Calculated properties

InGaZnO4 (amorphous, low density, 4.75 g/cm³), O atom (of those within 4 Å) whose 1s level changes most at an O vacancy (charge +2) | LAK with a full core hole on r2SCAN geometries (remark: such values missed their lab check; a learned potential made the glass; some sites include a lasting rearrangement of the glass) | centroid of the O K-edge absorption (over 528 to 548 eV, with 1 eV broadening, calibrated to ZnO's measured peak, highest of 15 sites): 538.80 eV | scatter (1σ) of the centroid of the O K-edge absorption (over 15 sites): 0.23 eV | shift of the onset of the O K-edge absorption (relative to the same atom without the defect, mean over 15 sites): -0.17 eV | shift of the onset of the O K-edge absorption (relative to the same atom without the defect, lowest of 15 sites): -1.25 eV | shift of the onset of the O K-edge absorption (relative to the same atom without the defect, highest of 15 sites): 0.72 eV | scatter (1σ) of the shift of the onset of the O K-edge absorption (over 15 sites): 0.52 eV